According to DFT-HSE06, MoGe2C3 in P3m1 (at the lattice parameters of MoSi2C3) has a lowest optical phonon at the zone centre (negative if imaginary) of 91.95 cm⁻¹.

At the BLYP+D3 level, Cd3Ga3Te2SeI3 in P31m shows a lowest optical phonon at the zone centre (negative if imaginary) of 29.65 cm⁻¹.

According to DFT-PBEsol, scandium disilicide (ScSi2) in Cmcm (at the lattice parameters of ScGe2) has a lowest optical phonon at the zone centre (negative if imaginary) of 137.0 cm⁻¹.

According to PET-OMat-S (machine-learned potential), LiSnP in P63mc has a lowest optical phonon at the zone centre (negative if imaginary) of 72.25 cm⁻¹.

According to DFT-PBEsol, Sc5Nb2O12 in C2/m has a lowest optical phonon at the zone centre (negative if imaginary) of 95.16 cm⁻¹.

According to DFT-PBEsol, RbSnAlF6 in P1 has a lowest optical phonon at the zone centre (negative if imaginary) of 53.04 cm⁻¹, a mean electronic relative permittivity of 2.466 and a long-wavelength refractive index (mean over directions) of 1.570.

At the rigid-ion Morse (force field) level, triclinic CaGe2O5 (biaxial ε∥ = -2%, (100) plane) shows a lowest optical phonon at the zone centre (negative if imaginary) of 77.04 cm⁻¹.

According to HISS, TiHg in P4/nmm has a lowest optical phonon at the zone centre (negative if imaginary) of 42.52 cm⁻¹.